Calculated properties

Crystal	Symmetry	Theory	Remark	Magnetic moment per atom [μ_B/atom]
LiFeSnPbO6	R3, rhombohedral	DFT (PBEsol)	-	0.15
Mn2In3	P4/m, tetragonal	DFT (PBEsol)	not the ground state	1.22